| Crystal | Space group | Case | Functional | Remark | Ionization energy [eV] |
|---|---|---|---|---|---|
| BiBr6Sb | R3, no. 146 | sheet, 3-layer-thick film | PBE+D3(BJ) | - | 6.67 |
| BiInSe3 | P21/m | sheet, 1 layer | PBE0@PBE | - | 6.33 |
| marcasite-type OsP2 | - | (010) surface plane, d_slab = 8.8 Å | HSE | - | 5.67 |
| In2SSe2 | - | sheet | GGA-PBE | doubtful | 6.20 |
| BN | P-6m2 | sheet, 1 layer | GGA-PBEsol | - | 5.91 |
| AsIn | - | (110) film, film thickness ~9 Å | GGA-PBEsol | - | 4.92 |
| GeCrTe3 | - | sheet | SCAN | - | 4.87 |
| AlGaSb2 | R3m, no. 160 | (11-20) surface plane, d_slab = 4.4 Å | PBE0@PBE | - | 5.65 |